Calculations on AgCuO2 [Pmmm] with r2SCAN yield a ΔEf of -0.48 eV per atom.
With r2SCAN+rVV10, we obtain for La2SnN [Cccm] a worst-axis ρ0λ of 71.3 ×10⁻¹⁶ Ω m².
Calculations on Ag2Sc2PaS6 [C2/m] with r2SCAN shifted to the HSE06 gap yield a long-wavelength refractive index of 2.66, an ε_inf of 7.08, an optical constant n at 589 nm of 2.30, a long-wavelength birefringence of 0.138, a birefringence at a wavelength of 589 nm of 0.363 and a direct absorption onset at α = 1 μm⁻¹ of 1.66 eV.
With r2SCAN+rVV10, we obtain for LiGa4I5 [I4] a zz component of the Li electric-field-gradient tensor in its principal axis system of 0.034 ×10²¹ V/m², a Li quadrupolar asymmetry parameter ηQ of 0.00, a magnitude of CQ(Li) of 0.033 MHz, a maximum lithium nuclear quadrupole resonance (NQR) frequency of 0.017 MHz, a zz component of the Ga electric-field-gradient tensor in its principal axis system of 0.44 ×10²¹ V/m² and a Ga quadrupolar asymmetry parameter ηQ of 0.23.
Calculations on Y2NiAl6Si4 [R-3m] with r2SCAN yield an average imaginary part of the interband relative permittivity (800–2500 nm) of 19.
Calculations on Rb2ReI4Br2 [C2/m] with r2SCAN+rVV10 yield a shortest Re–Br distance of 2.52 Å, a shortest Re–I distance of 2.74 Å and a shortest Rb–Br distance of 3.56 Å.
With r2SCAN, we obtain for MnFeAs4 [P2/m] a worst-axis ρ0λ of 664 ×10⁻¹⁶ Ω m².
With r2SCAN+rVV10, we obtain for Eu4OCl6 [P6_3mc] an average QTAIM atomic volume of Eu of 19.5 Å³, an average QTAIM atomic volume of O of 14.4 Å³ and an average QTAIM atomic volume of Cl of 28.8 Å³.
With r2SCAN, we obtain for Ti5Ru4Rh [P4/mmm] a ΔEf of -0.83 eV per atom.
With r2SCAN+rVV10, we obtain for K2NaGaAs2 [Ibam] an electron effective mass along [001] of 0.19 m_0, an electron mass parallel to the a-axis of 0.21 m_0 and an electron effective mass along the b axis of 0.23 m_0.
With r2SCAN, we obtain for Sr2AuGa3 [Pmm2] a net spin moment of 0.00 Bohr magnetons per atom.
Calculations on CoNi6Zn3 [P2_1/m] with r2SCAN yield a Co 3d projected DOS at the Fermi level (states/eV per Co atom) of 1.00, a Ni 3d projected DOS at the Fermi level (states/eV per Ni atom) of 0.76 and a Zn 3d projected DOS at the Fermi level (states/eV per Zn atom) of 0.014.